Computed values

crystal, symmetry, method, remark, result
BiCuP2Se6, #148, r2SCAN+rVV10, -, exfoliation energy (E_exf) 17.6 meV/Å^2; exfoliation energy E_exf 66 meV per atom; vacuum potential jump across the isolated layer 0.29 eV
Sr3Au, #63, r2SCAN+rVV10, -, exfoliation energy (E_exf) 49.4 meV/Å^2; exfoliation energy E_exf 280 meV per atom; monolayer DOS at EF 0.96 per eV per atom; monolayer WF 2.78 eV; layer thickness z_max − z_min from atomic coordinates 4.59 angstrom
scandium diiodide, #186, r2SCAN+rVV10, -, exfoliation energy (E_exf) 14.8 meV/Å^2; exfoliation energy E_exf 69 meV per atom; monolayer DOS at EF 0.62 per eV per atom; monolayer WF 3.32 eV; net magnetic moment of the monolayer 0.62 μB per formula unit
InSnO2F, #99, r2SCAN+rVV10, -, exfoliation energy (E_exf) 68.8 meV/Å^2; exfoliation energy E_exf 217 meV per atom; exfoliation energy without layer relaxation 98.8 meV/Å^2; vacuum potential jump across the isolated layer 3.90 eV
NiPdSe4, P2/m, r2SCAN+rVV10, -, exfoliation energy (E_exf) 29.7 meV/Å^2; exfoliation energy E_exf 115 meV per atom; ionisation energy I of the free-standing layer 5.41 eV; electron affinity (EA) of a single layer 5.05 eV
Nb(S2)(P2S6), #64, r2SCAN+rVV10, -, exfoliation energy (E_exf) 10.5 meV/Å^2; exfoliation energy E_exf 56 meV per atom; ionisation energy I of the free-standing layer 5.63 eV; electron affinity (EA) of a single layer 3.97 eV
CaCr2F12, P-1, r2SCAN+U+rVV10, -, exfoliation energy (E_exf) 14.7 meV/Å^2; exfoliation energy E_exf 23 meV per atom; ionisation energy I of the free-standing layer 9.40 eV; electron affinity (EA) of a single layer 8.43 eV
palladium diselenide, #164, r2SCAN+rVV10, -, exfoliation energy (E_exf) 29.9 meV/Å^2; exfoliation energy E_exf 121 meV per atom; ionisation energy I of the free-standing layer 5.70 eV; electron affinity (EA) of a single layer 4.90 eV
niobium disulfide, #187, r2SCAN+rVV10, -, exfoliation energy (E_exf) 14.0 meV/Å^2; exfoliation energy E_exf 45 meV per atom; exfoliation energy from a more stable stacking 22.3 meV/Å^2; ionisation energy I of the free-standing layer 6.33 eV
Mn(SO4)2, C2/m, r2SCAN+U+rVV10, -, exfoliation energy (E_exf) 16.1 meV/Å^2; exfoliation energy E_exf 29 meV per atom; layer thickness z_max − z_min from atomic coordinates 5.54 angstrom; bulk interlayer spacing 6.43 angstrom; nearest atom-pair distance across the interlayer gap 2.81 angstrom
copper(I) iodide, #156, r2SCAN+rVV10, -, exfoliation energy (E_exf) 16.2 meV/Å^2; exfoliation energy E_exf 59 meV per atom; ionisation energy I of the free-standing layer 4.92 eV; electron affinity (EA) of a single layer 2.34 eV
C12H8N4Nd2O14, #15, r2SCAN+rVV10, 4f levels left out, exfoliation energy (E_exf) 42.0 meV/Å^2; exfoliation energy E_exf 47 meV per atom; exfoliation energy without layer relaxation 54.2 meV/Å^2; ionisation energy I of the free-standing layer 6.49 eV
Sn3WO6, #15, r2SCAN+rVV10, -, exfoliation energy (E_exf) 32.7 meV/Å^2; exfoliation energy E_exf 83 meV per atom; ionisation energy I of the free-standing layer 6.06 eV; electron affinity (EA) of a single layer 3.99 eV
CaLaRh, R-3m, r2SCAN+rVV10, -, exfoliation energy (E_exf) 43.1 meV/Å^2; exfoliation energy E_exf 106 meV per atom; exfoliation energy from a more stable stacking 46.4 meV/Å^2; monolayer DOS at EF 0.73 per eV per atom; monolayer WF 2.57 eV
BaSrCu3, #156, r2SCAN+rVV10, -, exfoliation energy (E_exf) 49.2 meV/Å^2; exfoliation energy E_exf 152 meV per atom; monolayer DOS at EF 0.68 per eV per atom; vacuum potential jump across the isolated layer 0.20 eV; net magnetic moment of the monolayer 0.66 μB per formula unit
BiZr2Se6, #12, r2SCAN+rVV10, -, exfoliation energy (E_exf) 18.4 meV/Å^2; exfoliation energy E_exf 81 meV per atom; exfoliation energy from a more stable stacking 19.0 meV/Å^2; monolayer DOS at EF 0.30 per eV per atom; monolayer WF 6.27 eV